DFT results

tetragonal NbRu$_{2}$Ta (space group #123) was studied in PET-OMAD-S (machine-learned potential), where its G$_{Hill}$ equals 75.80 GPa, its Hill Young's modulus E$_{H}$ equals 205.4 GPa, its elastic stiffness c11 equals 376.3 GPa, its elastic stiffness c12 equals 146.9 GPa, its elastic stiffness c13 equals 189.0 GPa and its elastic stiffness c33 equals 325.1 GPa.
monoclinic MgO$_{2}$Zn (space group #8) (+3% biaxial (001) strain at constant perpendicular cell length) was studied in PBEsol, where its m$_{h}$* (harmonic average over directions) equals 0.816 m0, its energy relative to the unstrained structure equals 17.78 meV/atom and its average in-plane stress (tensile positive) equals 7.820 GPa.